First-principles data

compound  symmetry  system  theory  remark  result
PtS4Zr  P2/m, #10  -  r2SCAN+SOC  doubtful: it includes the strain energy of another functional's geometry  formation energy -1.02 eV/atom
BiLiMg  P4/nmm, #129  -  DFT-PBEsol  -  density of states within about 0.2 eV of the Fermi energy 0.211 states/eV per atom; GH 20.31 GPa; Hill Young's modulus EH 51.54 GPa; elastic constant C11 63.72 GPa; elastic constant C12 31.82 GPa; elastic constant C13 21.93 GPa
HfS2Se6Sn3  -  two-dimensional crystal, +1.5% in-plane biaxial strain  DFT-PBEsol  doubtful: the gap is so narrow that the bands may be inverted  harmonic mean of the directional hole effective masses 0.466 mₑ
AlGaSb2  Cm, #8  -  DFT-r2SCAN  -  a-axis length 14.44 angstrom; unit cell dimension b 4.361 angstrom; c-axis length 12.31 angstrom; theoretical density 4.833 g/cm³; mean nearest-neighbour (NN) spacing 2.663 angstrom
Ag11CuSn4  Fmm2, #42  -3% equibiaxial strain in (010)  DFT-r2SCAN  -  a-axis length 9.264 angstrom; unit cell dimension b 12.37 angstrom; c-axis length 10.09 angstrom; theoretical density 9.907 g/cm³; mean nearest-neighbour (NN) spacing 2.848 angstrom; shortest Ag nearest-neighbour distance 2.838 angstrom
Ge8SSe3Te4  Pm  +0.8% uniaxial strain along [010]  rev-vdW-DF2  -  harmonic mean of the directional hole effective masses 0.287 mₑ; E(ε) − E(0) 0.218 meV atom⁻¹; uniaxial stress σ (positive in tension) 0.334 GPa
CdO10Si4Zn  Amm2, #38  -  DFT-PBEsol  -  theoretical E_gap 2.73 eV
Si3Sn  P-4m2, #115  -  PET-OMAD-S (machine-learned potential)  -  lowest zone-center optical phonon frequency (negative if imaginary) 84.23 1/cm